{"compound": "gaseous Ti(CF3)Cl3⁺", "system": "doublet, rearranged, cation of: trichloro(trifluoromethyl)titanium", "method": "ωB97X-D3(BJ)", "zero-point energy [eV]": 0.469, "lowest harmonic wavenumber [cm-1]": 27, "highest harmonic wavenumber [cm-1]": 1412}
{"compound": "gaseous Mo(PhEt)(CO)⁺", "system": "doublet, cation of: carbonyl(ethylbenzene)molybdenum", "method": "ωB97X-D3(BJ)", "zero-point energy [eV]": 4.569}
{"compound": "gaseous Ru(allyl)Br(CO)2⁻", "system": "doublet, anion of: (allyl)bromodicarbonylruthenium", "method": "ωB97X-D3(BJ)", "zero-point energy [eV]": 2.405}
{"compound": "gaseous Ir(iPr-amd)(CO)2⁻", "system": "doublet, anion of: dicarbonyl(N,N'-diisopropylacetamidinato)iridium", "method": "ωB97X-D3(BJ)", "zero-point energy [eV]": 7.077}
{"compound": "gaseous Zr(NH2)4⁺", "system": "doublet, cation of: tetraamidozirconium", "method": "ωB97X-D3(BJ)", "zero-point energy [eV]": 2.669}
{"compound": "gaseous SiH2(SMe)", "system": "name: dihydrido(methanethiolato)silicon", "method": "ωB97X-D3(BJ)", "zero-point energy [eV]": 1.500, "lowest harmonic wavenumber [cm-1]": 105, "highest harmonic wavenumber [cm-1]": 3179}
{"compound": "gaseous Hf(vinyl)4⁺", "system": "doublet, rearranged, cation of: tetravinylhafnium", "method": "ωB97X-D3(BJ)", "zero-point energy [eV]": 4.608}
{"compound": "gaseous BF2I", "system": "name: difluoroiodoborane", "method": "ωB97X-D3(BJ)", "zero-point energy [eV]": 0.270}
{"compound": "gaseous CH2FCHF⁺", "system": "singlet, cation of: 1,2-difluoroethyl radical", "method": "ωB97X-D3(BJ)", "zero-point energy [eV]": 1.307, "lowest harmonic wavenumber [cm-1]": 218, "highest harmonic wavenumber [cm-1]": 3147}
{"compound": "gaseous NiHF", "system": "name: fluorohydridonickel", "method": "ωB97X-D3(BJ)", "zero-point energy [eV]": 0.181}
{"compound": "gaseous BH3(OH2)⁻", "system": "doublet, in loosely held pieces, anion of: aquatrihydridoboron", "method": "ωB97X-D3(BJ)", "remark": "the ion is at best metastable", "zero-point energy [eV]": 1.279, "lowest harmonic wavenumber [cm-1]": 102, "highest harmonic wavenumber [cm-1]": 3868}
{"compound": "gaseous ZnCl2⁻", "system": "doublet, anion of: zinc dichloride", "method": "ωB97X-D3(BJ)", "zero-point energy [eV]": 0.042}
{"compound": "gaseous Ge(OH)(hfac)⁺", "system": "doublet, cation of: (hexafluoroacetylacetonato)(hydroxo)germanium", "method": "ωB97X-D3(BJ)", "zero-point energy [eV]": 2.225}
{"compound": "gaseous Ti(OiPr)3⁻", "system": "singlet, anion of: triisopropoxotitanium", "method": "ωB97X-D3(BJ)", "zero-point energy [eV]": 7.974}
{"compound": "gaseous S(OMe)2⁺", "system": "doublet, cation of: dimethoxosulfur", "method": "ωB97X-D3(BJ)", "zero-point energy [eV]": 2.338}
{"compound": "gaseous ZrCl2(NH2)⁺", "system": "singlet, cation of: amidodichlorozirconium", "method": "ωB97X-D3(BJ)", "zero-point energy [eV]": 0.760, "lowest harmonic wavenumber [cm-1]": 77, "highest harmonic wavenumber [cm-1]": 3588}
{"compound": "gaseous TaF4(NHtBu)⁺", "system": "doublet, cation of: (tert-butylamido)tetrafluorotantalum", "method": "ωB97X-D3(BJ)", "remark": "the ion is at best metastable", "zero-point energy [eV]": 3.998}
{"compound": "gaseous Ir(CO)(PH3)", "system": "name: carbonyl(phosphine)iridium", "method": "ωB97X-D3(BJ)", "zero-point energy [eV]": 0.974, "lowest harmonic wavenumber [cm-1]": 5, "highest harmonic wavenumber [cm-1]": 2501}
{"compound": "gaseous BCl(OtBu)⁻", "system": "singlet, in loosely held pieces, anion of: (tert-butoxo)chloroboron", "method": "ωB97X-D3(BJ)", "zero-point energy [eV]": 3.502}
{"compound": "gaseous GaF(OH)2", "system": "name: fluorodihydroxogallium", "method": "ωB97X-D3(BJ)", "zero-point energy [eV]": 0.803, "lowest harmonic wavenumber [cm-1]": 172, "highest harmonic wavenumber [cm-1]": 3900}
{"compound": "gaseous GeMeF2⁻", "system": "singlet, anion of: difluoro(methyl)germanium", "method": "ωB97X-D3(BJ)", "zero-point energy [eV]": 1.061, "lowest harmonic wavenumber [cm-1]": 129, "highest harmonic wavenumber [cm-1]": 3119}
{"compound": "gaseous SeBr3", "system": "name: selenium tribromide", "method": "ωB97X-D3(BJ)", "zero-point energy [eV]": 0.062}
{"compound": "gaseous ZrCp(NH2)2", "system": "name: diamido(cyclopentadienyl)zirconium", "method": "ωB97X-D3(BJ)", "zero-point energy [eV]": 3.611}
{"compound": "gaseous n-Si4H10⁺", "system": "doublet, cation of: tetrasilane", "method": "ωB97X-D3(BJ)", "zero-point energy [eV]": 2.288}
{"compound": "gaseous Sb(CF3)2⁻", "system": "singlet, anion of: bis(trifluoromethyl)antimony", "method": "ωB97X-D3(BJ)", "zero-point energy [eV]": 0.711}
{"compound": "gaseous SeH(OtBu)", "system": "name: (tert-butoxo)hydridoselenium", "method": "ωB97X-D3(BJ)", "zero-point energy [eV]": 3.660}
{"compound": "gaseous Ni(CO)3(PMe3)⁺", "system": "doublet, cation of: tricarbonyl(trimethylphosphine)nickel", "method": "ωB97X-D3(BJ)", "zero-point energy [eV]": 3.772}
{"compound": "gaseous Mn(MeCp)(CO)⁺", "system": "sextet, cation of: carbonyl(methylcyclopentadienyl)manganese", "method": "ωB97X-D3(BJ)", "zero-point energy [eV]": 3.262}
{"compound": "gaseous TaMe4", "system": "name: tetramethyltantalum", "method": "ωB97X-D3(BJ)", "remark": "a structure keeps a stray imaginary mode", "zero-point energy [eV]": 3.706}
{"compound": "gaseous Ge(NH2)", "system": "name: amidogermanium", "method": "ωB97X-D3(BJ)", "zero-point energy [eV]": 0.665}
{"compound": "gaseous SnH2(NH2)", "system": "name: amidodihydridotin", "method": "ωB97X-D3(BJ)", "zero-point energy [eV]": 1.025, "lowest harmonic wavenumber [cm-1]": 235, "highest harmonic wavenumber [cm-1]": 3657}
{"compound": "gaseous ZrCp2Cl", "system": "name: chlorobis(cyclopentadienyl)zirconium", "method": "ωB97X-D3(BJ)", "zero-point energy [eV]": 4.666}